Calculated properties

Q: What does rMS-RPBEl give for rhombohedral Sr2PtLi intermetallic (R3m) (cell parameters taken from Sr2PtZn)?
A: The density of states within about 0.2 eV of the Fermi energy is 0.634 states/eV per atom.

Q: What does DFT-PBEsol give for monoclinic As3GeInZn (Cm) (biaxially strained by +3% in the (001) plane, cell otherwise fixed)?
A: The density of states within about 0.2 eV of the Fermi energy is 0.060 states/eV per atom, the ΔE vs. the undeformed cell is 18.27 meV atom⁻¹ and the mean biaxial stress (tension positive) is 3.803 GPa.

Task: estimate the hybrid DFT (HSE06) result for triclinic CaCdMg4Cu4 intermetallic (P-1).
Answer: density of states within about 0.2 eV of the Fermi energy 0.369 states/eV per atom

Task: estimate the hybrid DFT (HSE06) result for FePdS2 (P-6m2) (at 4 GPa).
Answer: density of states within about 0.2 eV of the Fermi energy 0.307 states/eV per atom, spin polarization near the Fermi level 59.56 % and maximum spin magnetic moment on a single atom 2.974 Bohr magnetons

Task: estimate the DFT (LDA) result for trigonal LaLuCu2Ni2 intermetallic (P-3m1).
Answer: density of states within about 0.2 eV of the Fermi energy 0.620 states/eV per atom

Task: estimate the DFT (r2SCAN) result for orthorhombic Cu3CoPt2Ni2 intermetallic (Pmmm).
Answer: density of states within about 0.2 eV of the Fermi energy 0.807 states/eV per atom, spin polarization near the Fermi level -54.25 % and maximum spin magnetic moment on a single atom 2.137 Bohr magnetons

Task: estimate the WC result for hexagonal ruthenium germanide Ru3Ge (P63/mmc).
Answer: density of states within about 0.2 eV of the Fermi energy 1.503 states/eV per atom

Task: estimate the DFT (LDA) result for monoclinic Co3Ge2Si2Zr (Pm).
Answer: density of states within about 0.2 eV of the Fermi energy 0.692 states/eV per atom

Q: What does mTASK give for hexagonal scandium phosphide ScP (P-6m2) (uniaxial strain ε = +3% along [11-20])?
A: The density of states within about 0.2 eV of the Fermi energy is 0.057 states/eV per atom.

Q: What does hybrid DFT (HSE06) give for tetragonal scandium iridium palladium boride ScIrPdB2 (I-4m2)?
A: The density of states within about 0.2 eV of the Fermi energy is 0.236 states/eV per atom, the VRH shear modulus G is 136.9 GPa, the polycrystalline Young's modulus (Hill) is 344.0 GPa, the elastic stiffness c11 is 384.2 GPa, the elastic stiffness c12 is 202.5 GPa and the elastic stiffness c13 is 138.3 GPa.

Q: What does DFT (LDA) give for Ti6RuTeSe (P-6) (on the lattice of Zr6RuTeSe)?
A: The density of states within about 0.2 eV of the Fermi energy is 1.302 states/eV per atom.

Q: What does rev-vdW-DF2 give for ZrSe3 (Cmcm) (at 4 GPa)?
A: The density of states within about 0.2 eV of the Fermi energy is 0.266 states/eV per atom.

Q: What does r2SCAN+SOC give for orthorhombic Co2PtAl4 intermetallic (Imm2)?
A: The density of states within about 0.2 eV of the Fermi energy is 0.441 states/eV per atom.

Q: What does DFT-PBEsol give for orthorhombic Ni2CuIn5 intermetallic (Imm2)?
A: The density of states within about 0.2 eV of the Fermi energy is 0.457 states/eV per atom.

Q: What does r2SCAN+SOC give for cubic barium tin sulfide BaSnS3 (Pm-3m) (at 12 gigapascals)?
A: The density of states within about 0.2 eV of the Fermi energy is 0.293 states/eV per atom.

Q: What does DFT-PBEsol give for C11b AlCr2 (I4/mmm) (uniaxial strain ε = +1.5% along [001])?
A: The density of states within about 0.2 eV of the Fermi energy is 0.867 states/eV per atom, the average vF is 2.726 10⁵ m/s, the ΔE vs. the undeformed cell is 1.975 meV atom⁻¹ and the σ_uniaxial (tensile > 0) is 3.475 GPa.

Q: What does DFT-PBEsol give for CuAu5In2 (Pmm2)?
A: The density of states within about 0.2 eV of the Fermi energy is 0.321 states/eV per atom.

Q: What does WC give for cubic zinc nickel sulfide ZnNi3S4 (P-43m)?
A: The density of states within about 0.2 eV of the Fermi energy is 0.887 states/eV per atom, the VRH shear modulus G is 24.75 GPa, the polycrystalline Young's modulus (Hill) is 64.66 GPa, the elastic stiffness c11 is 92.24 GPa, the elastic stiffness c12 is 37.22 GPa and the elastic stiffness c44 is 23.07 GPa.

Q: What does TM give for ZrPtGe2 (P4/nmm)?
A: The density of states within about 0.2 eV of the Fermi energy is 0.465 states/eV per atom.

Task: estimate the SOGGA result for orthorhombic La3Cd4 intermetallic (Immm) (cell parameters taken from La3Ga4).
Answer: density of states within about 0.2 eV of the Fermi energy 1.453 states/eV per atom

Task: estimate the r2SCAN-L result for tetragonal Ti4Mn3Fe intermetallic (P4/mmm) ((100) in-plane biaxial strain of +1%).
Answer: density of states within about 0.2 eV of the Fermi energy 1.002 states/eV per atom

Task: estimate the DFT (LDA) result for rocksalt InSb (at 1 gigapascals).
Answer: density of states within about 0.2 eV of the Fermi energy 0.580 states/eV per atom and average vF 10.56 10⁵ m/s

Q: What does DFT (LDA) give for tetragonal HfTi4W5 intermetallic (P4/mmm)?
A: The density of states within about 0.2 eV of the Fermi energy is 1.443 states/eV per atom.

Task: estimate the PBEsol+SOC result for tetragonal AlCu2GaRh2Ru2 (P4mm).
Answer: density of states within about 0.2 eV of the Fermi energy 1.234 states/eV per atom